Calculated properties

With PBE0-D3(BJ)/SMD//B3LYP-D4, we obtain for the SiH(GeH3)(OH)-GeH3 + OH⁻ + N(CH3)4⁺ reaction (aqueous, Si-Ge cleavage, SiGe cluster model) (explicit solvation by 3 extra waters, 1 molar etchant in preassociated form, associative channel) (remark: this method missed its lab check; the change with temperature is unreliable; ωB97M-V's barriers for Ge and SiGe are far above those from measured etch rates) a log10 of the Eyring rate constant per bond (s⁻¹) at 80 °C and 1 M preassociated etchant of 3.0.
With PBE0-D3(BJ)/SMD//B3LYP-D4, we obtain for the aqueous cleavage of the Si-O bond of SiH(CH3)2-OSiH3 (a cluster model of a silylated oxide or low-k film) by HF2⁻ (3 further explicit waters, etchant at 1 mol/L, associative path) (remark: this method missed its lab check; the change with temperature is unreliable) a lg(k/s⁻¹) per bond from Eyring theory at 80 °C and c(etchant) = 1 mol/L of -0.9.
With LC-ωPBE-D3(BJ)/SMD//B3LYP-D4, we obtain for the aqueous oxidation of the Si-B bond of SiH2(OH)-BH3⁻ (a cluster model of boron-doped silicon) by ClO⁻ (oxidation in a single elementary step, 1 molar etchant, 3 more waters included explicitly) (remark: this method missed its lab check; the change with temperature is unreliable; continuum solvation is poor at so high a charge; only the oxidant's O transfer was searched, and its Cl transfer may be much faster) a lg(k/s⁻¹) per bond from Eyring theory at 80 °C and c(etchant) = 1 mol/L of -3.4.
With LC-ωPBE-D3(BJ)/SMD//B3LYP-D4, we obtain for the wet-etch step in which aqueous F⁻ breaks the Ge-O bond of the SiGe cluster model GeH(SiH3)2-OH (3 extra explicit H2O, [etchant] = 1 M, associative pathway) (remark: this method missed its lab check; the change with temperature is unreliable; rough, as its top isn't a saddle) a lg(k/s⁻¹) per bond from Eyring theory at 80 °C and c(etchant) = 1 mol/L of -2.6.
With LC-ωPBE-D3(BJ)/SMD//B3LYP-D4, we obtain for the wet-etch step in which aqueous H3O⁺ breaks the Si-Cl bond of Si(SiH3)3-Cl (a model cluster for silicon previously etched with a halogen) by acid hydrolysis (4 extra explicit H2O, [etchant] = 1 M, associative pathway) (remark: this method missed its lab check; the change with temperature is unreliable; probably too high, as the hydronium must stay beside the bond) a lg(k/s⁻¹) per bond from Eyring theory at 80 °C and c(etchant) = 1 mol/L of 3.6 and a lg(k/s⁻¹) per bond from Eyring theory at 160 °C and c(etchant) = 1 mol/L of 3.4.
With ωB97M-V/C-PCM//B3LYP-D4, we obtain for the reaction of HF and H3O⁺ with GeH(GeH3)2-GeH3 in water breaking the Ge-Ge bond (cluster model of Ge) (3 additional explicit waters, 1 M preassociated etchant, dissociative mechanism) (remark: this method missed its lab check; the change with temperature is unreliable; ωB97M-V's barriers for Ge and SiGe are far above those from measured etch rates) a log10 of the Eyring rate constant per bond (s⁻¹) at 80 °C and 1 M preassociated etchant of -18.3.
With r2SCAN-D4/SMD//B3LYP-D4, we obtain for Ga–O bond scission in Ga(OH)2(H2O)-OGa(OH)2(H2O), a molecular model of Ga2O3, via acidic hydrolysis with H3O⁺ in water (with 3 extra water molecules treated explicitly, 1 mol L⁻¹ etchant, via hydrolysis) (remark: this method missed its lab check; the change with temperature is unreliable; the metal has fewer neighbors than in many solids, so may react far more easily than its film; the metal may hold too few waters; ωB97M-V's barriers on metals are below measured ones; forms with a further bridge, which can be much lower, were left out) a lg(k/s⁻¹) per bond from Eyring theory at 160 °C and c(etchant) = 1 mol/L of 8.1.
Calculations on Si–H bond cleavage in the silicon cluster model Si(SiH3)2(OH)-H by OH⁻ in aqueous solution (3 extra explicit H2O, [etchant] = 1 M, associative pathway) with r2SCAN-D4/SMD//B3LYP-D4 (remark: this method missed its lab check; rough, as its top isn't a saddle) yield a lg(k/s⁻¹) per bond from Eyring theory at 25 °C and c(etchant) = 1 mol/L of 3.8.
Calculations on the cleavage of the Zn–O bond of the Zn(OH)(H2O)2–OSn(OH)3 cluster by HF in aqueous solution (model of In, Ga, Zn or Sn oxide, e.g. IGZO or ITO) (3 additional explicit water molecules, 1 M etchant, pathway in which the metal first binds the incoming group) with ωB97M-V/C-PCM//B3LYP-D4 (remark: this method missed its lab check; the change with temperature is unreliable; the metal has fewer neighbors than in many solids, so may react far more easily than its film; the metal may hold too few waters; ωB97M-V's barriers on metals are below measured ones; forms with a further bridge, which can be much lower, were left out) yield a lg(k/s⁻¹) per bond from Eyring theory at 80 °C and c(etchant) = 1 mol/L of 7.1.
With DLPNO-CCSD(T)/CBS//B3LYP-D4 plus ωB97M-V/SMD solvation, we obtain for In–P bond scission in In(OH)2(H2O)-PH2, a molecular model of InP, via acidic hydrolysis with H3O⁺ in water (with 3 extra water molecules treated explicitly, 1 mol L⁻¹ etchant, via hydrolysis) (remark: this method missed its lab check; the change with temperature is unreliable; the metal has fewer neighbors than in many solids, so may react far more easily than its film; the metal may hold too few waters; ωB97M-V's barriers on metals are below measured ones) a lg(k/s⁻¹) per bond from Eyring theory at 80 °C and c(etchant) = 1 mol/L of -0.5 and a lg(k/s⁻¹) per bond from Eyring theory at 160 °C and c(etchant) = 1 mol/L of 2.1.
Calculations on the aqueous oxidation of the Ge-Si bond of Ge(SiH3)(OH)F-SiH3 (a cluster model of SiGe) by peracetic acid (3 further explicit waters, etchant at 1 mol/L, multistep oxidation) with r2SCAN-D4/SMD//B3LYP-D4 (remark: this method missed its lab check; the change with temperature is unreliable; ωB97M-V's barriers for Ge and SiGe are far above those from measured etch rates) yield a lg(k/s⁻¹) per bond from Eyring theory at 80 °C and c(etchant) = 1 mol/L of 3.6.
With ωB97M-V/C-PCM//B3LYP-D4, we obtain for Ge–Si bond scission in GeH(SiH3)2-SiH3, a molecular model of SiGe, via acidic hydrolysis with H3O⁺ in water (extra explicit H2O: 3, etchant: 1 mol/L, pathway: direct, no adduct) (remark: this method missed its lab check; the change with temperature is unreliable; ωB97M-V's barriers for Ge and SiGe are far above those from measured etch rates) a lg(k/s⁻¹) per bond from Eyring theory at 80 °C and c(etchant) = 1 mol/L of -19.4 and a lg(k/s⁻¹) per bond from Eyring theory at 160 °C and c(etchant) = 1 mol/L of -15.0.
Calculations on the aqueous cleavage of the Si-Si bond of SiH(SiH3)2-SiH3 (a cluster model of silicon) by F⁻ (no further explicit waters, etchant at 1 mol/L, associative path) with LC-ωPBE-D3(BJ)/SMD//B3LYP-D4 (remark: this method missed its lab check; the change with temperature is unreliable; rough, as its top isn't a saddle; with so few waters the barrier may be far off) yield a lg(k/s⁻¹) per bond from Eyring theory at 80 °C and c(etchant) = 1 mol/L of 1.4.
Calculations on the water-only wet step that hydrolyses the Si-O bond of SiF3-OSi(CH3)3 (silylated oxide or low-k film cluster model) (associative reaction in pure water with 3 more waters included explicitly) with ωB97M-V/C-PCM//B3LYP-D4 (remark: this method missed its lab check; the change with temperature is unreliable) yield a log10 of the pseudo-first-order Eyring rate constant per bond in s⁻¹ at 80 °C in pure water of 4.6 and a log10 of the pseudo-first-order Eyring rate constant per bond in s⁻¹ at 160 °C in pure water of 4.5.
Calculations on cleavage of the Si–O bond in Si(OSiH3)(CH3)2-OSiH3, a molecular model of low-k organosilicate glass, by aqueous H3PO4 + H3O⁺ (explicit solvation by 3 extra waters, 1 molar etchant in preassociated form, associative channel) with LC-ωPBE-D3(BJ)/SMD//B3LYP-D4 (remark: this method missed its lab check; the change with temperature is unreliable) yield a log10 of the Eyring rate constant per bond (s⁻¹) at 80 °C and 1 M preassociated etchant of -0.5 and a log10 of the Eyring rate constant per bond (s⁻¹) at 160 °C and 1 M preassociated etchant of 0.1.
With PBE0-D3(BJ)/SMD//B3LYP-D4, we obtain for the aqueous cleavage of the Ge-H bond of GeH3-H by OH⁻ with N(CH3)4⁺ (3 further explicit waters, etchant at 1 mol/L, its parts already together, associative path) (remark: this method missed its lab check; the change with temperature is unreliable; rough, as its top isn't a saddle; ωB97M-V's barriers for Ge and SiGe are far above those from measured etch rates) a log10 of the Eyring rate constant per bond (s⁻¹) at 80 °C and 1 M preassociated etchant of -5.2.
With ωB97M-V/C-PCM//B3LYP-D4, we obtain for the W-O bond-breaking step in wet etching of WO3 (modeled by the WO2(OH)-OWO2OH cluster) by liquid water (no additional explicit waters, 1 M etchant, hydrolysis path) (remark: this method missed its lab check; the change with temperature is unreliable; the metal has fewer neighbors than in many solids, so may react far more easily than its film; the metal may hold too few waters; ωB97M-V's barriers on metals are below measured ones; forms with a further bridge, which can be much lower, were left out) a log10 of the pseudo-first-order Eyring rate constant per bond in s⁻¹ at 80 °C in pure water of 4.7 and a log10 of the pseudo-first-order Eyring rate constant per bond in s⁻¹ at 160 °C in pure water of 5.7.
With r2SCAN-D4/SMD//B3LYP-D4, we obtain for the aqueous cleavage of the Si-O bond of Si(OSiH3)(OH)2-OSiH3 (a cluster model of SiO2) by HF2⁻ (6 further explicit waters, etchant at 1 mol/L, associative path) (remark: this method missed its lab check; the change with temperature is unreliable) a lg(k/s⁻¹) per bond from Eyring theory at 80 °C and c(etchant) = 1 mol/L of 5.9.
With ωB97M-V/C-PCM//B3LYP-D4, we obtain for the aqueous cleavage of the B-O bond of B(OH)2-OSi(OH)3 (a cluster model of borosilicate glass) by OH⁻ (4 further explicit waters, etchant at 1 mol/L, associative path) (remark: this method missed its lab check; the change with temperature is unreliable) a lg(k/s⁻¹) per bond from Eyring theory at 80 °C and c(etchant) = 1 mol/L of 6.3.
With LC-ωPBE-D3(BJ)/SMD//B3LYP-D4, we obtain for Si–O bond scission in Si(OSiH3)F2-OSiH3, a molecular model of SiO2, via acidic hydrolysis with H3O⁺ in water (with 1 more explicit water and 1 M etchant, adduct-forming associative path) (remark: this method missed its lab check; the change with temperature is unreliable; with so few waters the barrier may be far off) a lg(k/s⁻¹) per bond from Eyring theory at 80 °C and c(etchant) = 1 mol/L of -4.0 and a lg(k/s⁻¹) per bond from Eyring theory at 160 °C and c(etchant) = 1 mol/L of -2.5.
With PBE0-D3(BJ)/SMD//B3LYP-D4, we obtain for the aqueous cleavage of the Ta-O bond of TaO(OH)2-OTaO(OH)2 (a cluster model of Ta2O5) by water (3 further explicit waters, in pure water, hydrolysis) (remark: this method missed its lab check; the change with temperature is unreliable; the metal has fewer neighbors than in many solids, so may react far more easily than its film; the metal may hold too few waters; ωB97M-V's barriers on metals are below measured ones; forms with a further bridge, which can be much lower, were left out) a log10 of the pseudo-first-order Eyring rate constant per bond in s⁻¹ at 80 °C in pure water of 5.0 and a log10 of the pseudo-first-order Eyring rate constant per bond in s⁻¹ at 160 °C in pure water of 6.4.
Calculations on the aqueous cleavage of the Si-O bond of Si(OH)2F-OH by acid hydrolysis with H3O⁺ (3 further explicit waters, etchant at 1 mol/L, associative path) with LC-ωPBE-D3(BJ)/SMD//B3LYP-D4 (remark: this method missed its lab check; the change with temperature is unreliable; probably too high, as the hydronium must stay beside the bond) yield a lg(k/s⁻¹) per bond from Eyring theory at 80 °C and c(etchant) = 1 mol/L of 1.1 and a lg(k/s⁻¹) per bond from Eyring theory at 160 °C and c(etchant) = 1 mol/L of 1.3.
With ωB97M-V/SMD//B3LYP-D4, we obtain for the aqueous cleavage of the Ti-N bond of Ti(NH2)3-NHTi(NH2)3 (a cluster model of a nitrogen-rich nitride of Ti) by H3PO4 (3 further explicit waters, etchant at 1 mol/L, a path on which the metal first binds the new group) (remark: this method missed its lab check; the change with temperature is unreliable; the metal has fewer neighbors than in many solids, so may react far more easily than its film; the metal may hold too few waters; ωB97M-V's barriers on metals are below measured ones; forms with a further bridge, which can be much lower, were left out) a lg(k/s⁻¹) per bond from Eyring theory at 80 °C and c(etchant) = 1 mol/L of 4.4 and a lg(k/s⁻¹) per bond from Eyring theory at 160 °C and c(etchant) = 1 mol/L of 6.0.
Calculations on Sn-N scission by H3PO4 at an oxidized Sn nitride surface (aqueous, cluster model SnF3-NHSn(OH)3) (3 additional explicit water molecules, 1 M etchant, pathway in which the metal first binds the incoming group) with LC-ωPBE-D3(BJ)/SMD//B3LYP-D4 (remark: this method missed its lab check; the change with temperature is unreliable; the metal has fewer neighbors than in many solids, so may react far more easily than its film; the metal may hold too few waters; ωB97M-V's barriers on metals are below measured ones; forms with a further bridge, which can be much lower, were left out) yield a lg(k/s⁻¹) per bond from Eyring theory at 80 °C and c(etchant) = 1 mol/L of -1.8 and a lg(k/s⁻¹) per bond from Eyring theory at 160 °C and c(etchant) = 1 mol/L of 0.8.
With ωB97M-V/C-PCM//B3LYP-D4, we obtain for the aqueous cleavage of the Si-C bond of SiF3-CH2SiH3 (a cluster model of SiC or SiCO) by F⁻ with NH4⁺ (3 further explicit waters, etchant at 1 mol/L, its parts already together, associative path) (remark: this method missed its lab check; the change with temperature is unreliable) a log10 of the Eyring rate constant per bond (s⁻¹) at 80 °C and 1 M preassociated etchant of -5.9.
Calculations on the Ge-Si bond-breaking step in wet etching of SiGe (modeled by the Ge(SiH3)(OH)2-SiH3 cluster) by liquid water (associative reaction in pure water with 4 more waters included explicitly) with ωB97M-V/C-PCM//B3LYP-D4 (remark: this method missed its lab check; the change with temperature is unreliable; ωB97M-V's barriers for Ge and SiGe are far above those from measured etch rates) yield a log10 of the pseudo-first-order Eyring rate constant per bond in s⁻¹ at 80 °C in pure water of -12.9 and a log10 of the pseudo-first-order Eyring rate constant per bond in s⁻¹ at 160 °C in pure water of -10.0.
With PBE0-D3(BJ)/SMD//B3LYP-D4, we obtain for the reaction in water in which H2O2, acting with NH3, oxidizes the Si–Ge bond of Si(GeH3)3-GeH3 (a molecular model of SiGe) (stepwise oxidation by 1 molar preassociated etchant with 3 added explicit waters) (remark: this method missed its lab check; the change with temperature is unreliable; ωB97M-V's barriers for Ge and SiGe are far above those from measured etch rates) a log10 of the Eyring rate constant per bond (s⁻¹) at 80 °C and 1 M preassociated etchant of -1.9.
Calculations on the aqueous oxidation of the Si-Si bond of SiH(OH)-SiH2 in the ring SiH(OH)(SiH2)3 (a cluster model of amorphous silicon) by H2O2 (stepwise oxidative pathway, 1 M etchant, 3 added explicit waters) with ωB97M-V/C-PCM//B3LYP-D4 (remark: this method missed its lab check; the change with temperature is unreliable) yield a lg(k/s⁻¹) per bond from Eyring theory at 80 °C and c(etchant) = 1 mol/L of -1.5.
With LC-ωPBE-D3(BJ)/SMD//B3LYP-D4, we obtain for Ge-N scission by HCl at an oxidized Ge nitride surface (aqueous, cluster model GeF3-NHGe(OH)3) (explicit solvation by 3 extra waters, 1 molar etchant in preassociated form, associative channel) (remark: this method missed its lab check; the change with temperature is unreliable; rough, as its top isn't a saddle) a log10 of the Eyring rate constant per bond (s⁻¹) at 80 °C and 1 M preassociated etchant of 5.1.
Calculations on NH3-promoted Si–N hydrolysis of the silicon nitride model cluster Si(NHSiH3)F2-NHSiH3 in water (3 extra explicit H2O, [etchant] = 1 M, associative pathway) with ωB97M-V/C-PCM//B3LYP-D4 (remark: this method missed its lab check; the change with temperature is unreliable; ωB97M-V's Si-N barriers are far below those from measured etch rates) yield a lg(k/s⁻¹) per bond from Eyring theory at 80 °C and c(etchant) = 1 mol/L of 5.0.
Calculations on the aqueous cleavage of the Si-O bond of SiH(CH3)2-OSiH3 (a cluster model of a silylated oxide or low-k film) by HF (3 further explicit waters, etchant at 1 mol/L, associative path) with DLPNO-CCSD(T)/CBS//B3LYP-D4 plus ωB97M-V/SMD solvation (remark: this method missed its lab check; the change with temperature is unreliable) yield a lg(k/s⁻¹) per bond from Eyring theory at 80 °C and c(etchant) = 1 mol/L of -3.3.
With r2SCAN-D4/SMD//B3LYP-D4, we obtain for the aqueous-phase Si–O bond cleavage of Si(NH2)2(OH)–OSiH3 (silicon oxynitride cluster) by OH⁻ in the presence of N(CH3)4⁺ (explicit solvation by 3 extra waters, 1 molar etchant in preassociated form, associative channel) (remark: this method missed its lab check; the change with temperature is unreliable) a log10 of the Eyring rate constant per bond (s⁻¹) at 80 °C and 1 M preassociated etchant of 4.8.